Computed values

Q: What does DFT-HSE06 give for orthorhombic TlO4Cl(100) (9.3 Å film)?
A: The mean nearest-neighbour distance is 1.683 angstrom, the film thickness measured between the outermost atomic centers is 9.099 angstrom and the shortest nearest-neighbor distance is 1.430 angstrom.